Computed values

PBE0-D3(BJ)//ωB97X-D3(BJ) gives gaseous La(SH)3 (name: tris(sulfanyl)lanthanum) (remark: not checked against measurements) an IE_v of 8.93 eV, a first adiabatic ionization energy of 8.21 eV, a VEA of 1.12 eV, an adiabatic EA of 1.29 eV and an anion vertical electron detachment energy (VEDE) of 1.64 eV.

ωB97M-V//ωB97X-D3(BJ) gives gaseous Ir(CO)3 (name: tricarbonyliridium) (remark: not checked against measurements) an IE_v of 7.88 eV, a first adiabatic ionization energy of 7.53 eV, a VEA of 1.81 eV, an adiabatic EA of 2.43 eV and an anion vertical electron detachment energy (VEDE) of 3.16 eV.